FePd (space group No. 166); EAM (force field); volume per atom 13.3 Å³/atom
HfSn3O8 (space group No. 65), 4.5 GPa; HSE06@PBE; calculated band gap 2.62 eV
Ba3HfSn2O9 (space group No. 47), using the Ba3HfTi2O9 cell parameters; mBJ; electron band mass 0.34 m0
GdCu (space group No. 221); PBEsol; net magnetization 3.59 μB per atom
GaTe, sheet, on the lattice of GaSe; LDA (remark: doubtful); hole conductivity effective mass (directional harmonic mean) 0.168 m0
NiHgAl4 (space group R-3m), -2% biaxial strain in the (0001) plane; MACE-MPA-0 (machine-learned potential); strain energy 6.668 meV atom⁻¹; half-trace of the in-plane stress tensor (compression negative) -3.022 GPa
TiMo2Si6 (space group No. 21); PBE; density of states N(E) averaged over approximately EF ± 0.2 eV 0.386 states/eV per atom
Ge2ZrHfO6 (space group P4/mmm); mBJ (remark: doubtful); electron band mass 0.36 m0
Pb2ZnS2Te (space group No. 107), 1.5 GPa; LDA; density of states N(E) averaged over approximately EF ± 0.2 eV 0.203 states/eV per atom
TaGe2 (space group No. 180), -4.5% isotropic strain within the (10-10) plane; PET-MAD-S 1.6 (machine-learned potential); strain energy 82.28 meV atom⁻¹; half-trace of the in-plane stress tensor (compression negative) -20.32 GPa
Y3Ni4Ge4 (space group No. 71); PBE; net magnetization 0.00 μB per atom
Mn4Ir3RhSi4 (space group No. 6), -0.8% uniaxial deformation along [010]; PBE; a 6.042 Å; cell length b 3.818 Å; c 7.260 Å; theoretical density 10.03 g/cm3; mean NN distance 2.443 Å; minimum distance from Ir to its nearest neighbors 2.349 Å
Ba2TiTaO6 (space group No. 123); MACE-MPA-0 (machine-learned potential); formation enthalpy -3.15 eV/atom
NbMoN2 (space group P-6m2), at 7.5 GPa; MACE-MPA-0 (machine-learned potential) (remark: without LO-TO splitting); highest phonon wavenumber at q = 0 (without LO–TO splitting) 573 1/cm
HfZr2NbO8 (space group No. 25); SCAN (remark: doubtful: it includes the strain energy of another functional's geometry); formation enthalpy -3.49 eV/atom
NbAs (space group No. 225); LDA (remark: doubtful: the pseudopotential, basis or grid may have caused an error); formation enthalpy -0.29 eV/atom